Simulation summary

We ran r2SCAN + Boltzmann transport with a constant relaxation time on D022 HfGa3 (I4/mmm) (cell and coordinates from the r²SCAN meta-GGA) (remark: this method missed its lab check on Hall coefficients for a constant mean free path; the mean Hall coefficient's sign depends on the scattering that is assumed) and found that its weak-field ordinary Hall coefficient at 295 K with the magnetic field along the a axis is -0.575 ×10⁻¹⁰ m³/C, its low-field ordinary Hall coefficient R_H at 295 K for B ∥ c is 0.572 ×10⁻¹⁰ m³/C and its orientationally averaged weak-field ordinary Hall coefficient at 295 K is -0.192 ×10⁻¹⁰ m³/C.